Simulation summary

Sc2Mn3Si (C2), (11-1) surface by DFT-r2SCAN => E_surf 1.6 J m-2
TeS2 (C2), no spin by r²SCAN+rVV10 => ΔHf 0.1 eV/atom
CoRu2S6 (Pbca) by r²SCAN+rVV10 (remark: the magnetic order is undecided) => largest local moment 1.13 μ_B, magnetization 0.09 T, spin polarization ratio at the Fermi energy (absolute value) 98 %, energy gain of the FM state over the most stable alternative spin configuration 10 meV per magnetic atom
Li3BaSr2Bi3 (P6_3/mcm) by r²SCAN+rVV10 => ΔHf -1.0 eV/atom
(331) TmFeRh2 surface (Fm-3m) by DFT-r2SCAN => work function 3.7 eV
Cr2GaC (R-3m) by DFT-r2SCAN => calculated band gap 0.0 eV; vs lab value: Cr2GaC (Cr2AlC type, P63/mmc): band gap 0 eV (a metal, no gap)
SrPt4Al2 (P4_2/mnm) by a learned potential, on a structure that the potential relaxed and DFT didn't => MLIP-relaxed volume (no DFT relaxation) 17.19 Å³/atom, E_f (MLIP energy and geometry, not DFT-relaxed) -0.855 eV/atom, MLP-predicted formation energy with respect to competing phases for a structure relaxed by the MLP only, without DFT 109 meV/atom
TiV2O6 (P2/c) by r²SCAN+U => volume 12 Å³/atom
K5BaNb6O18 (Immm) by r²SCAN+DMFT at 600 K, paramagnetic => DMFT mass renormalization 1.07, DMFT spectral gap in the paramagnetic state 0.0 eV
Mg4Ni2SiO8 (I4/mmm) by r²SCAN+U => ΔHf -2.6 eV/atom
FeInO2F2 (I4_1md) by DFT-r2SCAN => compression modulus 141 GPa
Cr3Pt4Ga (Cmmm) by DFT-r2SCAN => magnetic moment per atom 0.0 μB per atom
CdInSbTe (R3m) by r²SCAN+rVV10 => magnetic moment per atom 0.0 μB per atom
Na3LuBr6 (C2/m), NM calculation by r²SCAN+rVV10 => ρ 4.15 g/cm3, cohesive energy (E_coh) 3.57 eV/atom
Mo3B (Pnma) by DFT-r2SCAN => ρ 9.43 g/cm3, decomposition energy ΔEd (compound minus competing phases) 94 meV/atom, cohesive energy (E_coh) 5.94 eV/atom, electronic density of states at the Fermi level N(EF) 0.51 per eV per atom
CaTi2Te5 (Cm) by DFT-r2SCAN => volume 31 Å³/atom
(100) Mg3ZnO4 surface (I4/mmm) by DFT-r2SCAN => ionization potential (IP) 4.8 eV
VMoS4F (C2/m) by r²SCAN+rVV10 (remark: the magnetic order is undecided) => largest local moment 1.40 μ_B, magnetization 0.10 T, spin polarization ratio at the Fermi energy (absolute value) 19 %, energy gain of the FM state over the most stable alternative spin configuration 0.0 meV per magnetic atom
Mg5NiPdO8 (Immm) by DFT-HSE06 => calculated smallest valence-to-conduction band separation at the same k-point 1.33 eV, ρ 4.73 g/cm3
Cu4TeSe5 (Pmmn) by DFT-r2SCAN => volume 21 Å³/atom
La2TiN3 (Immm) by DFT-r2SCAN => volume 16 Å³/atom
CoHfSnO6 (P212121) by r²SCAN+U+rVV10 => ρ 7.63 g/cm3, decomposition energy ΔEd (compound minus competing phases) 101 meV/atom
CsK2LiGe3Si (Pnma) by DFT-r2SCAN => ρ 3.09 g/cm3, decomposition energy ΔEd (compound minus competing phases) 7 meV/atom, cohesive energy (E_coh) 2.82 eV/atom
Na3AgSn2(OH)2F10 (P1) by DFT-r2SCAN => magnetic moment per atom 0.0 μB per atom